- single Sn adatom at a triangular-microfacet step edge (B step) on the (111) face of Cu: RPBE (remark: the same calculation in r2SCAN+rVV10 missed its lab check on metal adatoms) E_ads(step foot) relative to the gas-phase atom (negative = exothermic) -3.460 eV
- single zirconium adatom at a close-packed step of Al(100): r2SCAN+rVV10 (remark: this method missed its lab check on metal adatoms; the adatom is metastable, as it's lower once it enters or rearranges the surface) E_ads(step foot) relative to the gas-phase atom (negative = exothermic) -5.129 eV
- single adatom of Al at a step of type A (square microfacet) on Hf(0001): DFT-PBEsol (remark: the same calculation in r2SCAN+rVV10 missed its lab check on metal adatoms) E_ads(step foot) relative to the gas-phase atom (negative = exothermic) -4.438 eV
- a single Zr adatom at a close-packed step of Ta(110): r2SCAN+rVV10 (remark: this method missed its lab check on metal adatoms; the slab's magnetism may be an artefact) E_ads(step foot) relative to the gas-phase atom (negative = exothermic) -6.664 eV
- a single Mn adatom at an A step (with a square microfacet) of Au(111): RPBE (remark: the same calculation in r2SCAN+rVV10 missed its lab check on metal adatoms) E_ads(step foot) relative to the gas-phase atom (negative = exothermic) -2.950 eV
- single adatom of Pd at a step of type A (square microfacet) on Os(0001): r2SCAN+rVV10 (remark: this method missed its lab check on metal adatoms) E_ads(step foot) relative to the gas-phase atom (negative = exothermic) -5.402 eV
- single adatom of Bi at a step of type A (square microfacet) on Pd(111): DFT-PBEsol (remark: the same calculation in r2SCAN+rVV10 missed its lab check on metal adatoms) E_ads(step foot) relative to the gas-phase atom (negative = exothermic) -5.479 eV
- single Nb adatom at a triangular-microfacet step edge (B step) on the (111) face of Rh: RPBE (remark: the same calculation in r2SCAN+rVV10 missed its lab check on metal adatoms; the adatom is metastable, as it's lower once it enters or rearranges the surface) E_ads(step foot) relative to the gas-phase atom (negative = exothermic) -7.074 eV
- a single Al adatom at a close-packed step of Ni(100): RPBE (remark: the same calculation in r2SCAN+rVV10 missed its lab check on metal adatoms) E_ads(step foot) relative to the gas-phase atom (negative = exothermic) -4.373 eV
- single adatom of Hf at a step of type A (square microfacet) on Ru(0001): RPBE (remark: the same calculation in r2SCAN+rVV10 missed its lab check on metal adatoms) E_ads(step foot) relative to the gas-phase atom (negative = exothermic) -7.412 eV